Task: estimate the rev-vdW-DF2 result for WOCl₃(ads) on W(110).
Answer: shortest bond from adsorbate W to surface W 2.60 Å, shortest bond from adsorbate Cl to surface W 2.49 Å, shortest bond from adsorbate O to surface W 1.97 Å, longest W-Cl bond length within the adsorbate 2.43 Å and W-O bond length within the adsorbate 1.88 Å